crystal, symmetry, system, method, remark, result
monoclinic Ni₂Cl₅F₃, Cm, on the lattice of Pd2Cl5F3, DFT (PBEsol), doubtful, spin polarization around the Fermi energy 43.37 %
orthorhombic CuPtY₂, Amm2, -, LDA (VWN), -, N(E) within ~0.2 eV of E_F 0.628 states/eV per atom; mean Fermi velocity ⟨v_F⟩ 4.147 10⁵ m/s